First-principles data

We ran PET-OMat-S (machine-learned potential) on ordered RuGe0.5Si0.5 (#4) (+1.5% strain along the [010] axis, no transverse cell relaxation) and found that its E(ε) − E(0) is 2.251 meV/atom and its uniaxial stress σ (positive in tension) is 3.408 GPa.
We ran PET-MAD-S 1.6 (machine-learned potential) on β-NbNO (ε_[001] = +3%, uniaxial) and found that its E(ε) − E(0) is 11.90 meV/atom and its uniaxial stress σ (positive in tension) is 11.55 GPa.
When FeTeS (Pmn21) (+4.5% shear strain between [001] and [100]) is calculated with PET-OMat-S+D3(BJ) (machine-learned potential), the E(ε) − E(0) is 6.965 meV/atom and the shear stress is 3.139 GPa.
When Pb2P2S7 (#5) (ε_[001] = -1%, uniaxial) is calculated with PET-OMat-S (machine-learned potential) (remark: doubtful: it relaxed to a cell whose proportions differ from the given one's by over 8%), the E(ε) − E(0) is 0.144 meV/atom and the uniaxial stress σ (positive in tension) is -0.169 GPa.
When GeSnSSe (R3m) (-1% biaxial strain in the (0001) plane) is calculated with LDA, the E(ε) − E(0) is 1.357 meV/atom and the average in-plane normal stress (+ tensile, − compressive) is -0.975 GPa.
We ran MACE-MPA-0 (machine-learned potential) on KNbO3 (Pm-3m) (-0.8% uniaxial strain along [111]) and found that its E(ε) − E(0) is 0.579 meV/atom and its uniaxial stress σ (positive in tension) is -1.729 GPa.
When Mn3Ni3AsP2 (#174) (-2.4% isotropic strain within the (0001) plane) is calculated with SevenNet-0 (machine-learned potential), the E(ε) − E(0) is 11.79 meV/atom and the average in-plane normal stress (+ tensile, − compressive) is -7.226 GPa.
We ran SevenNet-l3i5+D3(BJ) (machine-learned potential) on SnSSe (P2/m) (+3% uniaxial strain along [001], other dimensions held) and found that its E(ε) − E(0) is 6.034 meV/atom and its uniaxial stress σ (positive in tension) is 2.515 GPa.
We ran MACE-MPA-0 (machine-learned potential) on ordered Sn0.5Si0.5C (#156) (+2.4% isotropic strain within the (0001) plane) and found that its E(ε) − E(0) is 15.46 meV/atom and its average in-plane normal stress (+ tensile, − compressive) is 7.362 GPa.
We ran MACE-MPA-0 (machine-learned potential) on rutile-type iridium oxide (ε_[001] = +2%, uniaxial) and found that its E(ε) − E(0) is 4.712 meV/atom and its uniaxial stress σ (positive in tension) is 6.859 GPa.
When demicheleite-(Br) (bismuth sulfobromide) (#62) ((100) in-plane biaxial strain of +3%, no out-of-plane cell relaxation) is calculated with PBE+D3, the E(ε) − E(0) is 10.20 meV/atom and the average in-plane normal stress (+ tensile, − compressive) is 1.734 GPa.
When ordered Si0.0625Ge0.9375 (#156) (-1% isotropic strain within the (0001) plane) is calculated with SevenNet-l3i5 (machine-learned potential), the E(ε) − E(0) is 1.703 meV/atom and the average in-plane normal stress (+ tensile, − compressive) is -1.179 GPa.
We ran PBEsol on cubic cesium cadmium chloride (#221) (-1.5% isotropic strain within the (001) plane) and found that its E(ε) − E(0) is 3.145 meV/atom and its average in-plane normal stress (+ tensile, − compressive) is -1.182 GPa.
When ZnGeTi2O6 (#146) (-2% isotropic strain within the (0001) plane) is calculated with PET-MAD-S 1.6 (machine-learned potential), the E(ε) − E(0) is 6.643 meV/atom and the average in-plane normal stress (+ tensile, − compressive) is -5.002 GPa.
We ran MACE-MPA-0 (machine-learned potential) on ordered In0.25Ga0.75Sb (#215) (-1.5% isotropic strain within the (111) plane) and found that its E(ε) − E(0) is 4.584 meV/atom and its average in-plane normal stress (+ tensile, − compressive) is -1.590 GPa.
We ran RPBE on Na3AgS2 (#72) ((001) in-plane biaxial strain of +1%, no out-of-plane cell relaxation) and found that its E(ε) − E(0) is 1.000 meV/atom and its average in-plane normal stress (+ tensile, − compressive) is 0.592 GPa.
When ordered Si0.5Ge0.5 (#187) (-1% isotropic strain within the (10-10) plane) is calculated with r²SCAN, the E(ε) − E(0) is 2.921 meV/atom and the average in-plane normal stress (+ tensile, − compressive) is -2.132 GPa.
When B2AsSb (P-4m2) (+2% biaxial strain in the (001) plane) is calculated with MACE-MPA-0+D3(BJ) (machine-learned potential), the E(ε) − E(0) is 6.396 meV/atom and the average in-plane normal stress (+ tensile, − compressive) is 3.163 GPa.
When berlinite (aluminum phosphate) (-0.8% isotropic strain within the (11-20) plane) is calculated with PBE, the E(ε) − E(0) is 0.520 meV/atom and the average in-plane normal stress (+ tensile, − compressive) is -0.649 GPa.
When cubic K2SiF6 (Fm-3m) (+1.5% uniaxial strain along [111]) is calculated with PBEsol, the E(ε) − E(0) is 0.267 meV/atom and the uniaxial stress σ (positive in tension) is 0.404 GPa.
We ran MACE-MPA-0 (machine-learned potential) on EuMnO2 (R-3m) (-1% biaxial strain in the (0001) plane) (remark: not the ground state) and found that its E(ε) − E(0) is 1.665 meV/atom and its average in-plane normal stress (+ tensile, − compressive) is -1.913 GPa.
When TiVN2 (#25) (+2% isotropic strain within the (010) plane) is calculated with PET-MAD-S 1.6 (machine-learned potential), the E(ε) − E(0) is 15.18 meV/atom and the average in-plane normal stress (+ tensile, − compressive) is 13.41 GPa.
We ran MEAM (force field) on iron (#139) (ε_[100] = -1.6%, uniaxial) (remark: doubtful) and found that its E(ε) − E(0) is 1.260 meV/atom and its uniaxial stress σ (positive in tension) is -2.278 GPa.
When InAl3O6 (Cm) (+1.6% biaxial strain in the (010) plane) is calculated with PBEsol, the E(ε) − E(0) is 5.575 meV/atom and the average in-plane normal stress (+ tensile, − compressive) is 5.395 GPa.
When ordered ZnS0.875Se0.125 (#156) (ε_[0001] = +2%, uniaxial) is calculated with LDA, the E(ε) − E(0) is 2.685 meV/atom and the uniaxial stress σ (positive in tension) is 2.577 GPa.
We ran r²SCAN+rVV10 on TiSnSe4 (#156) (ε_[0001] = +2.25%, uniaxial) and found that its E(ε) − E(0) is 0.868 meV/atom and its uniaxial stress σ (positive in tension) is 0.602 GPa.
When bismuth telluride (#166) (-1% isotropic strain within the (0001) plane) is calculated with r²SCAN+rVV10, the E(ε) − E(0) is 1.554 meV/atom and the average in-plane normal stress (+ tensile, − compressive) is -0.703 GPa.
We ran GFN1-xTB (tight binding) on Ga3PAs2 (P3m1) (+0.75% shear strain between [0001] and [1-100]) and found that its E(ε) − E(0) is 0.115 meV/atom and its shear stress is 0.210 GPa.
We ran PBE on MgZn2O3 (#8) (ε_[100] = +1.6%, uniaxial) and found that its E(ε) − E(0) is 1.072 meV/atom and its uniaxial stress σ (positive in tension) is 1.865 GPa.
We ran SevenNet-l3i5 (machine-learned potential) on Zr5C2N3 (#166) (-2.4% isotropic strain within the (0001) plane) and found that its E(ε) − E(0) is 20.71 meV/atom and its average in-plane normal stress (+ tensile, − compressive) is -11.31 GPa.
We ran rev-vdW-DF2 on ordered W0.5Mo0.5Se0.25Te1.75 (#156) (+3.6% shear deformation between [1-100] and [0001]) and found that its E(ε) − E(0) is 1.853 meV/atom and its shear stress is 0.499 GPa.
We ran PBEsol on Mg2Cd2SeTe3 (Cm) (-1.6% uniaxial strain along [001]) and found that its E(ε) − E(0) is 0.969 meV/atom and its uniaxial stress σ (positive in tension) is -0.553 GPa.